First-principles data

clean Si(001)-(2×1) surface, reaction PH3(g) → PH2* + H* (dissociative adsorption; PH2 goes to the Si atom and H to the P atom) at the two atoms of one dimer (bare Si and bare P), 2.36 nm² slab cell | RPBE//r2SCAN+rVV10 (remark: not checked against measurements; the adsorbed state is at another site) | precursor-state adsorption energy before reaction (negative = bound) -0.65 eV
short-circuited TiN(111)/Al0.67Sc0.33N(0001)/TiN(111) capacitor with a wurtzite film and Ti-terminated electrodes, 8 cation planes thick, ordered alloy with zigzag chains of the rarer cation, at +2% biaxial strain, rock-salt TiN strained to fit the film, abrupt single-domain model | PBEsol with a finer k-mesh on r2SCAN+rVV10 geometries (remark: the same calculation in HSE06 missed its lab check; a band edge may be pinned at the Fermi level) | n-type SBH (polarization away from the interface) 0.30 eV | electron SBH at the interface on the head side of the polarization vector 1.23 eV | p-type Schottky barrier with polarisation pointing away from the interface 2.27 eV | hole injection barrier at the electrode to which the polarization points 1.34 eV
Cp-covered Al3Ti(110) surface terminated by Al, simulation cell of 1.4 nm² in the surface plane | optB88-vdW//rev-vdW-DF2 (remark: not checked against measurements; the surface itself rearranges) | adsorbate formation energy averaged over the layer, 5.7 nm⁻², with chemical potentials set by CH4(g) and H2(g) 5.96 eV
diffusion of the Sc vacancy along the Σ5 (310)[001] symmetric tilt grain boundary in L12 Al3Sc | DFT-r2SCAN (remark: not checked against measurements) | E_segr vs the same defect in bulk Al3Sc (<0 = bound) -0.40 eV
I/Pt(111) with 11.2 I atoms nm⁻² adsorbed on the originally clean surface, lateral cell area of 0.80 nm² | r2SCAN+rVV10 (remark: a rebuilt layer, which a real surface needn't reach; r2SCAN+rVV10's magnetism here may be an artefact) | average Bader effective charge of introduced I bonded to 2 Pt, at least one at a height exceeding 0.6 Å above that I 0.11 e | average bond distance r(I–Pt) for added I located more than 0.6 Å below the topmost of its 2 bonded Pt 2.633 Å
bare W(110) slab, inhibitor layer of butyltrihydroxysilane (bound by Si(nBu)(OH)3 → SiC4H11O3* + ½ H2), lateral cell area: 1.48 nm² | optB88-vdW//r2SCAN+rVV10 (remark: r2SCAN+rVV10 missed its lab check on layers' densities and losses; its electronic state is in doubt) | differential reaction energy per molecule between coverages of 4 and 4.7 nm⁻² -2.80 eV | differential reaction energy per molecule between coverages of 4.7 and 5.4 nm⁻² -1.66 eV | differential reaction energy per molecule between coverages of 5.4 and 6.1 nm⁻² 1.09 eV
alpha-Si3N4, substitutional Mg impurity at the Si site, at the 6c position, 4 × N at ⟨d⟩ = 1.73 Å | DFT-HSE06 | distance between Mg and its nearest neighbor N in the -1 charge state 1.90 Å | Mg off-site displacement, q = -1 0.06 Å | distance between Mg and its nearest neighbor N in the -2 charge state 1.92 Å | Mg off-site displacement, q = -2 0.04 Å
hydroxylated m-ZrO2(-111) at a bridging OH coverage of 4.5 nm⁻², O atom (in C6H18N3O3Zr; bonded to C and O) of the adsorbed product of the step O-Zr(NMe2)3* + O3 → O-Zr(NMe2)2(NMeCH2-OOOH)* (earlier: Zr(NMe2)4 binds at O-H and loses NMe2 as HNMe2), surface coverage 0.75 nm⁻² | r2SCAN ΔSCF on r2SCAN+rVV10 geometries (remark: not checked against measurements; the product may have lower forms) | O 1s initial-state shift vs O bound to O in gaseous O3 -0.97 eV